Computed values

cubic TiCu2Al (Fm-3m, cubic), (1 1 0) facet, 4.2 Å thick film; HISS (remark: doubtful: it includes the strain energy of another functional's geometry); surface energy σ: 1.90 J m⁻²
Ra2CaSeO6 (Fm-3m), (110) surface, 11.7 Å film; PET-MAD-S 1.6 (machine-learned potential); surface energy σ: 1.41 J m⁻²
YAu2Al2 (I4/mmm), (100) surface, 4.1 Å film; DFT (PBEsol); surface energy σ: 1.46 J m⁻²
monoclinic ZrSnO4 (C2/c, monoclinic), (0 0 1) facet, 5.7 Å thick film; r2SCAN+rVV10; surface energy σ: 1.87 J m⁻²
tetragonal ScV4Ru5 (P4/mmm, tetragonal), (1 1 0) facet, 8.5 Å thick film; MACE-MPA-0 (machine-learned potential); surface energy σ: 1.98 J m⁻²
orthorhombic Ag2Te3 (Immm, orthorhombic), (0 0 1) facet, 9.9 Å thick film; DFT (PBEsol); surface energy σ: 0.18 J m⁻²
monoclinic TaIrO4 (C2/m, monoclinic), (1 0 0) facet, 5.9 Å thick film; DFT (r2SCAN); surface energy σ: 1.02 J m⁻²
tetragonal Cs4CaF5 (I4/m, tetragonal), (0 0 1) facet, 4.5 Å thick film; DFT (LDA) (remark: doubtful: it includes the strain energy of another functional's geometry); surface energy σ: 0.37 J m⁻²
tetragonal Pd5CuIn4 (P4/mmm, tetragonal), (1 1 0) facet, 6.8 Å thick film; DFT (r2SCAN); surface energy σ: 0.95 J m⁻²
monoclinic Al5P3As2 (Cm, monoclinic), (0 1 0) facet, 3.9 Å thick film; PET-OMat-S (machine-learned potential); surface energy σ: 0.64 J m⁻²
tetragonal Tl2MnCl2Br4 (I4/mmm, tetragonal), (1 0 1) facet, 22.8 Å thick film; r2SCAN+rVV10 (remark: doubtful: it includes the strain energy of another functional's geometry); surface energy σ: 0.16 J m⁻²
La2AgSi (P21/m), (010) surface, 6.6 Å film; r2SCAN+rVV10; surface energy σ: 1.09 J m⁻²
monoclinic Rh2Cu5 (C2/c, monoclinic), (1 0 0) facet, 11.4 Å thick film; hybrid DFT (HSE06) (remark: doubtful: it includes the strain energy of another functional's geometry); surface energy σ: 1.58 J m⁻²
triclinic FePdNi3 (P-1, triclinic), (1 0 0) facet, 8.2 Å thick film; DFT (PBEsol); surface energy σ: 2.41 J m⁻²
tetragonal Ag3In (I4/mmm, tetragonal), (1 0 0) facet, 6.2 Å thick film; PET-MAD-S 1.6 (machine-learned potential); surface energy σ: 0.90 J m⁻²
Ca3PdIn3Sn2 (P-62m), (10-10) surface, 19.6 Å film; HSE03 (remark: doubtful: it includes the strain energy of another functional's geometry); surface energy σ: 0.77 J m⁻²
monoclinic Ag2Cu7 (C2/m, monoclinic), (1 0 0) facet, 15.6 Å thick film; DFT (PBEsol); surface energy σ: 1.53 J m⁻²
GeSi3C (R-3m), (11-20) surface, 7.2 Å film; DFT (PBEsol); surface energy σ: 1.10 J m⁻²
orthorhombic HgZnS2 (Pmn21, orthorhombic), (1 0 0) facet, 9.8 Å thick film; MS1 (remark: doubtful: it includes the strain energy of another functional's geometry); surface energy σ: 0.25 J m⁻²
orthorhombic SrCuO2, (1 0 0) facet, 5.4 Å thick film; r2SCAN+D3(BJ)-ATM; surface energy σ: 1.32 J m⁻²
orthorhombic TaRuSi (Pnma, orthorhombic), (0 1 0) facet, 5.8 Å thick film; r2SCAN+SOC (remark: doubtful: it includes the strain energy of another functional's geometry); surface energy σ: 2.99 J m⁻²
orthorhombic YRu2CP (Cmcm, orthorhombic), (1 0 0) facet, 5.6 Å thick film; SOGGA (remark: doubtful: it includes the strain energy of another functional's geometry); surface energy σ: 2.41 J m⁻²
La2AgCu (Pmn21), (010) surface, 15.0 Å film; DFT (r2SCAN); surface energy σ: 0.97 J m⁻²
trigonal K6O2Se (P-31m, trigonal), (11-20) facet, 3.4 Å thick film; MACE-MPA-0 (machine-learned potential); surface energy σ: 0.26 J m⁻²
hexagonal Ti4RuAlN2 (P-6m2, hexagonal), (11-20) facet, 4.4 Å thick film; PET-OMAD-S (machine-learned potential); surface energy σ: 2.53 J m⁻²
V9W (P21/m), (100) surface, 14.0 Å film; hybrid DFT (HSE06) (remark: doubtful: it includes the strain energy of another functional's geometry); surface energy σ: 2.98 J m⁻²
LiLuTe2 (P-3m1), (11-20) surface, 8.4 Å film; DFT (PBEsol); surface energy σ: 0.61 J m⁻²
Gd2OS2 (P21/c), (010) surface, 10.4 Å film; DFT (r2SCAN); surface energy σ: 1.11 J m⁻²
rhombohedral Co3Al4 (R-3m, rhombohedral), (10-11) facet, 10.2 Å thick film; PET-OMat-S (machine-learned potential); surface energy σ: 2.03 J m⁻²
PuSb (Fm-3m), (001) surface, 12.3 Å film; PBEsol+SOC; surface energy σ: 0.77 J m⁻²
trigonal InCdTiCl6 (P312, trigonal), (11-20) facet, 13.2 Å thick film; hybrid DFT (HSE06); surface energy σ: 0.11 J m⁻²
hexagonal CsMo3S3 (P63/m, hexagonal), (0001) facet, 6.6 Å thick film; DFT (r2SCAN); surface energy σ: 0.91 J m⁻²